Computed values

## first intermediate on the reaction profile for W-O bond breaking in water with H₃PO₄ as the etchant (WO₃ represented by the WO₂(OH)-OWO₂OH cluster), 4 further explicit waters, etchant at 1 mol/L, a path on which the metal first binds the new group; at this point: with the bond whole and a new group other than water on the metal
ωB97M-V/SMD//B3LYP-D4 results
Wiberg bond index of the W–O bond to the leaving group: 0.80
IAO atomic charge at the W centre: 2.08 e
charge of the departing O atom in the intrinsic atomic orbital basis: -0.81 e

## TS1 structure for attack of HF on WO₂(OH)-OWO₂OH (a molecular model of WO₃) leading to W–O cleavage in water, no further explicit waters, etchant at 1 mol/L, a path on which the metal first binds the new group; at this point: W-F forms and H transfer
ωB97M-V/SMD//B3LYP-D4 results
Wiberg bond index of the W–O bond to the leaving group: 0.62
IAO atomic charge at the W centre: 2.12 e
charge of the departing O atom in the intrinsic atomic orbital basis: -0.78 e
Wiberg index of the developing W···F bond: 0.21